Calculated properties

Within DFT (LDA), bcc Fe (space group Im-3m, #229) is found to have a magnetization M of 2.1 Bohr magnetons per atom. In the lab, it shows a saturation moment per atom of 2.217 μB.
Within DFT-r2SCAN, La2NiO4 (space group Fmmm) is found to have an enthalpy of formation of -3.0 eV per atom.
Within rev-vdW-DF2, ordered MoS0.5Se1.5 (space group Imm2, #44) (-1% (010) biaxial strain) (remark: doubtful) is found to have an average electron effective mass of 0.54 mₑ.
Ba2CaWO6 (space group I4/m) (-4.5% biaxial strain in the (110) plane, other dimensions held) was studied in DFT-r2SCAN, where its mean distance to the closest neighbouring atom equals 2.087 Å, its smallest first-neighbour distance of calcium equals 2.155 Å and its longest Ca–neighbour distance in the first coordination sphere equals 2.288 Å.